Computed values

When Ca3LaInSnGe4 [#6] is calculated with MS2 (remark: doubtful: it includes the strain energy of another functional's geometry), the ΔE_mix vs. P4/m La4InSnGe4 and P4/m Ca4InSnGe4 is -6.969 meV atom⁻¹.